Computed values

formula	symmetry	case	functional	remark	result
intermetallic Hf<sub>6</sub>NiGa<sub>2</sub>	P-62m, hexagonal	ε = -1.5% along [0001], all other strain components zero	PBEsol	doubtful	energy relative to the unstrained cell 2.882 meV/atom
intermetallic ScZr<sub>2</sub>Rh<sub>4</sub>Zn	R-3m, rhombohedral	+1.5% (11-20) biaxial strain	PET-MAD-S 1.6 (machine-learned potential)	-	energy relative to the unstrained cell 4.333 meV/atom; mean in-plane stress, positive in tension 2.758 GPa
Mg3Hg2STe4	R3m	+2% uniaxial strain along [1-100]	PBEsol	-	energy relative to the unstrained cell 1.518 meV/atom; uniaxial stress, positive in tension 0.789 GPa
kesterite-type Cu<sub>2</sub>ZnSnSe<sub>4</sub>	-	+1.5% (110) biaxial strain	r2SCAN	-	energy relative to the unstrained cell 3.648 meV/atom; mean in-plane stress, positive in tension 1.701 GPa
intermetallic Sc<sub>3</sub>IrZn<sub>2</sub>	I4/mmm, tetragonal	-1% (001) biaxial strain	PET-OMat-S (machine-learned potential)	-	energy relative to the unstrained cell 1.626 meV/atom; mean in-plane stress, positive in tension -1.438 GPa
Ti<sub>2</sub>SnN (titanium tin nitride)	P6<sub>3</sub>/mmc, hexagonal	-1% (0001) biaxial strain	PET-MAD-S 1.6 (machine-learned potential)	-	energy relative to the unstrained cell 1.917 meV/atom; mean in-plane stress, positive in tension -2.193 GPa
HfTiGe2O8	Imm2	+0.75% biaxial strain in the (001) plane	r2SCAN	-	energy relative to the unstrained cell 1.324 meV/atom; mean in-plane stress, positive in tension 2.777 GPa
intermetallic Nb<sub>6</sub>MnMg	Pm-3, cubic	uniaxial strain ∥ [111]: -1.6%	MACE-MPA-0 (machine-learned potential)	-	energy relative to the unstrained cell 1.865 meV/atom; uniaxial stress, positive in tension -2.058 GPa
intermetallic ZrPdAuIn	F-43m, cubic	-2% (111) biaxial strain	MACE-MPA-0 (machine-learned potential)	-	energy relative to the unstrained cell 9.794 meV/atom; mean in-plane stress, positive in tension -4.250 GPa
RhCo5Ni4	P3m1	-0.75% biaxial strain in the (0001) plane	MACE-MPA-0 (machine-learned potential)	-	energy relative to the unstrained cell 1.768 meV/atom; mean in-plane stress, positive in tension -3.386 GPa
W3Mo2	Fmmm	+0.75% uniaxial strain along [001]	SevenNet-l3i5 (machine-learned potential)	-	energy relative to the unstrained cell 0.563 meV/atom; uniaxial stress, positive in tension 1.514 GPa
Cd<sub>6</sub>S<sub>5</sub>Te	R3, rhombohedral	ε = +1% along [1-100], all other strain components zero	Stillinger-Weber (force field)	-	energy relative to the unstrained cell 0.869 meV/atom; uniaxial stress, positive in tension 1.058 GPa
intermetallic Mn<sub>3</sub>Ni<sub>5</sub>	Cmmm, orthorhombic	ε = +2% along [010], all other strain components zero	MEAM (force field)	doubtful: it relaxed to a cell whose proportions differ from the given one's by over 8%	energy relative to the unstrained cell 3.068 meV/atom; uniaxial stress, positive in tension 4.225 GPa
SnMo<sub>3</sub>S<sub>7</sub>Te	P3m1, trigonal	+4.5% shear deformation between [1-100] and [0001]	PET-OMat-S+D3(BJ) (machine-learned potential)	-	energy relative to the unstrained cell 1.523 meV/atom; shear stress 0.549 GPa
MgCuZn<sub>2</sub>Se<sub>4</sub> (magnesium copper zinc selenide)	I-42m, tetragonal	uniaxial strain ∥ [100]: +1%	PBEsol	-	energy relative to the unstrained cell 0.161 meV/atom; uniaxial stress, positive in tension 0.217 GPa
Sr<sub>2</sub>ZrPt<sub>3</sub>Sb<sub>4</sub> (strontium zirconium platinum antimonide)	P-4m2, tetragonal	-2.4% (001) biaxial strain	LDA+SOC	doubtful	energy relative to the unstrained cell 8.344 meV/atom
VWGe<sub>4</sub> (vanadium tungsten germanide)	C2/m, monoclinic	-2.4% (100) biaxial strain	PET-MAD-S 1.6 (machine-learned potential)	-	energy relative to the unstrained cell 18.84 meV/atom; mean in-plane stress, positive in tension -9.016 GPa
K<sub>2</sub>CdTiO<sub>4</sub> (potassium cadmium titanium oxide)	I-4, tetragonal	+1.12% shear deformation between [001] and [110]	r2SCAN	-	energy relative to the unstrained cell 0.149 meV/atom; shear stress 0.245 GPa
V2Cu	Fmmm	+2.4% biaxial strain in the (001) plane	MACE-MPA-0 (machine-learned potential)	-	energy relative to the unstrained cell 10.30 meV/atom; mean in-plane stress, positive in tension 5.058 GPa
RbUO<sub>3</sub>Cl	P2<sub>1</sub>/m, monoclinic	uniaxial strain ∥ [100]: +2%	r2SCAN+SOC	-	energy relative to the unstrained cell 1.128 meV/atom; uniaxial stress, positive in tension 0.839 GPa
NaLi2AcP2	P-3m1	+0.8% uniaxial strain along [0001]	PET-OMat-S (machine-learned potential)	-	energy relative to the unstrained cell 0.315 meV/atom; uniaxial stress, positive in tension 0.583 GPa
Ba2HfNbO6	Fm-3m	+3% biaxial strain in the (111) plane	r2SCAN	doubtful	energy relative to the unstrained cell 23.50 meV/atom
In<sub>5</sub>AlP<sub>5</sub>Sb	Pmm2, orthorhombic	ε = +2% along [100], all other strain components zero	MACE-MPA-0 (machine-learned potential)	-	energy relative to the unstrained cell 3.512 meV/atom; uniaxial stress, positive in tension 2.064 GPa
CdHgZn<sub>2</sub>Te<sub>4</sub> (cadmium mercury zinc telluride)	Pm, monoclinic	-1.2% (001) biaxial strain	Stillinger-Weber (force field)	-	energy relative to the unstrained cell 2.179 meV/atom; mean in-plane stress, positive in tension -0.947 GPa
AgCdGaTe<sub>2</sub>Se	Cc, monoclinic	+1.5% (100) biaxial strain	PBEsol	-	energy relative to the unstrained cell 3.295 meV/atom; mean in-plane stress, positive in tension 1.235 GPa
Rb<sub>2</sub>Cu<sub>2</sub>STe	Amm2, orthorhombic	uniaxial strain ∥ [010]: +1.5%	PBEsol	-	energy relative to the unstrained cell 0.188 meV/atom; uniaxial stress, positive in tension 0.276 GPa
Ge3As2Sb	C2/m	+3% biaxial strain in the (001) plane, other dimensions held	r2SCAN+D3(BJ)	-	energy relative to the unstrained cell 14.74 meV/atom; mean in-plane stress, positive in tension 3.066 GPa
intermetallic TiMoRu<sub>2</sub>	P4/mmm, tetragonal	-1.6% (100) biaxial strain	PET-MAD-S 1.6 (machine-learned potential)	-	energy relative to the unstrained cell 7.935 meV/atom; mean in-plane stress, positive in tension -5.418 GPa
BeHg<sub>4</sub>Se<sub>5</sub> (beryllium mercury selenide)	I-4, tetragonal	(100) in-plane biaxial strain of +1.6%, no out-of-plane cell relaxation	PBEsol	-	energy relative to the unstrained cell 4.729 meV/atom; mean in-plane stress, positive in tension 1.808 GPa
BaIrPtO<sub>6</sub> (barium iridium platinum oxide)	P312, trigonal	(0001) in-plane biaxial strain of +1%, no out-of-plane cell relaxation	MACE-MPA-0 (machine-learned potential)	-	energy relative to the unstrained cell 2.303 meV/atom; mean in-plane stress, positive in tension 2.282 GPa
Ag<sub>2</sub>TeCl<sub>6</sub>	R-3, rhombohedral	+1% (11-20) biaxial strain	PET-OMAD-S+D3(BJ) (machine-learned potential)	-	energy relative to the unstrained cell 0.459 meV/atom; mean in-plane stress, positive in tension 0.311 GPa
ZrAs<sub>2</sub>O<sub>6</sub>F<sub>2</sub>	P-3m1, trigonal	uniaxial strain ∥ [0001]: +1.2%	rev-vdW-DF2	-	energy relative to the unstrained cell -0.178 meV/atom; uniaxial stress, positive in tension 0.104 GPa